r2SCAN+U gives NaSc2UO6 (R3) a mean electron mass of 6.40 m_e.
DFT-r2SCAN predicts that ordered Sc2Mg0.5Zn0.5 (P4/mmm) has a mean Bader charge (Mg) of -0.73 e and a mean Bader charge (Zn) of -1.63 e.
r2SCAN+U predicts that VAlAsO6 (P42nm) has a Neel temperature of 22 K, a mean field temperature of 30 K, a Curie Weiss temperature of -31 K, a magnon bandwidth of 17 meV, a fastest magnon speed of 10 km/s and a slowest magnon speed of 5.2 km/s.
r2SCAN+rVV10 gives KAs4O6I (P6/mmm) a mean Bader charge (K) of 0.91 e, a mean Bader charge (As) of 1.73 e, a mean Bader charge (O) of -1.20 e and a mean Bader charge (I) of -0.60 e.
DFT-r2SCAN gives RhOsEuB2 (F222) a mean Bader charge (Eu) of 1.46 e, a mean Bader charge (Os) of -0.63 e, a mean Bader charge (Rh) of -0.51 e and a mean Bader charge (B) of -0.16 e.
r2SCAN+rVV10 predicts that Ag5SrTe4 (Immm) has a plasma frequency of 2.25 eV, a rms Fermi velocity of 3.39 ×10⁵ m/s, a resistivity times mean free path of 36.9 ×10⁻¹⁶ Ω m², a lowest plasma frequency of 1.62 eV, a highest plasma frequency of 2.78 eV and a resistivity times mean free path along best axis of 28.2 ×10⁻¹⁶ Ω m².
DFT-r2SCAN gives Al8Mg (I4/mmm) a states at the Fermi level of 0.35 per eV per atom.
r2SCAN+rVV10 predicts that C15H14N2 (Fdd2) has a hole mass (along c) of 4.2 m_e, a hole mass (along b) of 11 m_e and a hole mass (along a) of 11 m_e.
DFT-r2SCAN gives Zr3CS3 (P21/m) a states at the Fermi level per eV per atom of its element (Zr 4d) of 0.42, a states at the Fermi level per eV per atom of its element (C 2p) of 0.041 and a states at the Fermi level per eV per atom of its element (S 3p) of 0.073.
DFT-r2SCAN predicts that Fe2Na3S4 (Pnma) has an energy above hull of 8 meV/atom, a cohesive energy of 3.75 eV/atom and a density of 2.75 g/cm³. When it is measured, the density is 2.71 g/cm³ (X-ray density, X-ray diffraction).
r2SCAN+rVV10 predicts that HfNp2Tl2S6 (C2/m) has an electrons per atom (filled shells, Tl 6s) of 1.9, a band centre from the valence band top (filled shells, Tl 6s) of -5.03 eV, an electrons per atom (filled shells, Tl 6p) of 0.9, an electrons per atom (filled shells, Np 6d) of 2.0, an electrons per atom (filled shells, Np 5f) of 4.2 and a band centre from the valence band top (filled shells, Np 5f) of -0.49 eV.
r2SCAN+rVV10 gives NbTl2Cl6 (I4/mmm) a mean electron mass of 2.10 m_e.